First-principles data

Task: estimate the r²SCAN shifted to the HSE06 gap result for RbPd2O3 [R-3m].
Answer: calculated absorption threshold measured from the band-gap energy 0.28 eV, direct-transition absorption onset at α = 10 × 10⁴ cm⁻¹ 2.76 eV, direct optical absorption coefficient α at λ = 589 nm 0.00 per μm and maximum theoretical PV efficiency for a 0.5-micrometer-thick absorber (direct absorption only) 12.3 %